DFT results

zinc orthoarsenite (space group P2_1/c, monoclinic) by r2SCAN meta-GGA => phonon cutoff frequency 820 cm-1, mean phonon frequency 336 cm-1, equivalent Debye temperature for the first phonon frequency moment 645 K, largest phonon band gap 132 cm-1, ZPE 62.5 meV per atom, constant-volume specific heat (Cv, 298 K) 0.482 J/(g K)
Pd2Si (space group Pnma) by r2SCAN meta-GGA => phonon cutoff frequency 420 cm-1, mean phonon frequency 190 cm-1, equivalent Debye temperature for the first phonon frequency moment 365 K, largest phonon band gap 39 cm-1, ZPE 35.4 meV per atom, constant-volume specific heat (Cv, 298 K) 0.285 J/(g K) [lab value: Pd2Si (P-62m): Debye temperature = 337 K (calorimetric, low-temperature specific heat)]
BaCu(PO4)F (space group P2_12_12_1, orthorhombic) by r2SCAN meta-GGA => phonon cutoff frequency 1135 cm-1, highest zone-centre LO frequency 1135 cm-1, mean phonon frequency 397 cm-1, equivalent Debye temperature for the first phonon frequency moment 761 K, largest phonon band gap 314 cm-1, ZPE 73.8 meV per atom
CaYAuTe3 (space group P21/m) by r2SCAN+rVV10 => phonon cutoff frequency 202 cm-1, highest zone-centre LO frequency 201 cm-1, mean phonon frequency 105 cm-1, equivalent Debye temperature for the first phonon frequency moment 201 K, largest phonon band gap 0 cm-1, ZPE 19.5 meV per atom